DFT results

PBE gives the point defect Al(Ag) in AgPt2Zn [P4/mmm] (1 in every 8 substituted) a lattice constant a of 2.875 Å, a lattice constant c of 7.479 Å, a ⟨d⟩ from the doped site to its 12 NNs of 2.837 Å and a ΔV/V (per-atom volumes) of -0.843 %.